* elementary step SiH<sub>3</sub>OC(CH<sub>3</sub>)(CHC(CH<sub>3</sub>)(O))* → SiH<sub>2</sub>OC(CH<sub>3</sub>)(CHC(CH<sub>3</sub>)(O))* + H* over the Ru(0001) slab: RPBE//rev-vdW-DF2 (remark: it probably has a faster way to split; no saddle, as the path falls straight to the products; a reactant or product has no intact minimum) E<sub>max</sub> of the proposed path vs. gas-phase reactant -1.85 eV
* dissociation of adsorbed MoO<sub>2</sub>I<sub>2</sub> into adsorbed MoO<sub>2</sub>I and I on O-precovered Mo(110) (10.7 O atoms per nm²), 1.12 nm² cell: optB88-vdW//rev-vdW-DF2 (remark: the same calculation in rev-vdW-DF2 missed its lab check on clean surfaces' barriers; the layer has a lower arrangement that the search missed; the barrier may be far too high, as the path may not begin at the reactant's lowest pose; the layer rearranges into a higher form than its reference, and a lower one may exist; no saddle was found on the path) E<sub>max</sub> of the proposed path vs. gas-phase reactant -2.84 eV, difference in the proposed energy profile's maximum, precovered minus clean surface, with the gas phase as energy zero 3.01 eV
* loss of one H atom from adsorbed SiHF<sub>3</sub> to the Rh(111) surface, leaving SiF<sub>3</sub>* and H*: RPBE//rev-vdW-DF2 (remark: it probably has a faster way to split; no saddle was found on the path; the top lies below the separated reactants or products) E<sub>max</sub> of the proposed path vs. gas-phase reactant 0.12 eV
* loss of one H atom from adsorbed SiH<sub>2</sub>Cl<sub>2</sub> to the Ir(111) surface, leaving SiHCl<sub>2</sub>* and H*: r2SCAN+rVV10//rev-vdW-DF2 (remark: the same calculation in rev-vdW-DF2 missed its lab check; it probably has a faster way to split; no saddle, as the path falls straight to the products; a reactant or product has no intact minimum) E<sub>max</sub> of the proposed path vs. gas-phase reactant -1.59 eV